Calculated properties

Task: estimate the r2SCAN+rVV10 result for P3̄m1 BaMg₂As₂(0001) covered by P6₃/mmc BN(0001), lattice match 3.
Answer: ideal work of separation 0.312 J/m2, minimum atom–atom distance between film and substrate 3.19 angstrom and interface dipole Δ -0.544 eV

Task: estimate the r2SCAN+rVV10 with HSE06 band edges result for Fd3̄m MgAl₂O₄(110)/Fd3̄m Si(110).
Answer: valence band discontinuity ΔEv (positive if higher in MgAl₂O₄) -4.33 eV and conduction band discontinuity ΔEc (positive if higher in MgAl₂O₄) 1.83 eV

Task: estimate the r2SCAN+rVV10 with HSE06 band edges result for Fm-3m LaBi(100) on R-3m CdCl2(0001) (remark: this method failed a lab check: a barrier's change between two metals on one substrate).
Answer: Schottky barrier height for electrons 0.0796 eV and Schottky barrier height for holes 4.78 eV

Task: estimate the r2SCAN+rVV10 result for Sc₆GaBi (P4/mmm).
Answer: formation energy per atom -0.4 eV per atom

Q: What does r2SCAN+rVV10 give for 2L-ZrTe (remark: this method failed a lab check: work of separation)?
A: The W_sep is 0.489 J/m2.

Task: estimate the r2SCAN+rVV10 result for P4₂/mnm ZnF₂(101) covered by P4₂/mnm TiO₂(100).
Answer: ideal work of separation 1.70 J/m2, minimum atom–atom distance between film and substrate 1.99 angstrom and interface dipole Δ 0.395 eV

Task: estimate the r2SCAN+rVV10 result for Cmc21 Bi2GeO5(100) on F-43m BN(110).
Answer: ideal work of separation 1.68 J/m2, minimum atom–atom distance between film and substrate 1.47 angstrom and interface dipole Δ -1.51 eV

Task: estimate the r2SCAN+rVV10 with HSE06 band edges result for Fm-3m CaO(100) on Pmmn CrSBr(001).
Answer: valence band discontinuity ΔEv (positive if higher in CaO) 0.759 eV and conduction band discontinuity ΔEc (positive if higher in CaO) 4.34 eV

Q: What does r2SCAN+rVV10 give for Pm3̄m PbTiO₃(110) covered by Fd3̄m La₂Hf₂O₇(110)?
A: The ideal work of separation is 0.975 J/m2, the minimum atom–atom distance between film and substrate is 2.08 angstrom and the interface dipole Δ is 0.411 eV.

Task: estimate the a dielectric-dependent hybrid with spin–orbit coupling result for the Ca₀.₅Pb₀.₅HfO₃/NaSbO₃ heterojunction (substrate: TbScO₃(001)) (remark: this method failed a lab check: barrier for electrons).
Answer: conduction band discontinuity ΔEc (positive if higher in NaSbO₃) -3.03 eV

Q: What does r2SCAN+rVV10 give for P6₃mc GaN(0001)A covered by P6/mmm TaB₂(0001), lattice match 2?
A: The minimum atom–atom distance between film and substrate is 2.07 angstrom and the interface dipole Δ is -0.497 eV.

Task: estimate the r2SCAN+rVV10 result for P3̄m1 BaMg₂Sb₂(0001) covered by Fm3̄m Pt(111).
Answer: minimum atom–atom distance between film and substrate 2.57 angstrom and interface dipole Δ 2.39 eV

Q: What does HSE06 hybrid DFT give for Cd₂₈O₅S₂₃ (P4̄m2)?
A: The calculated band-gap energy is 1.2 eV.

Q: What does r2SCAN+rVV10 give for P6̄c2 BaTiSi₃O₉(0001) covered by P6₃mc ZnO(0001)B, lattice match 2?
A: The minimum atom–atom distance between film and substrate is 1.67 angstrom and the interface dipole Δ is -0.323 eV.

Task: estimate the r2SCAN+rVV10 result for Pnnm InS(101) covered by P6₃mc GaN(101̄0).
Answer: ideal work of separation 1.49 J/m2, minimum atom–atom distance between film and substrate 2.22 angstrom and interface dipole Δ -0.276 eV

Task: estimate the r2SCAN+rVV10 with HSE06 band edges result for Fm3̄m SrF₂(111)/P3̄m1 CaMg₂N₂(0001).
Answer: valence band discontinuity ΔEv (positive if higher in SrF₂) -6.64 eV and conduction band discontinuity ΔEc (positive if higher in SrF₂) -0.878 eV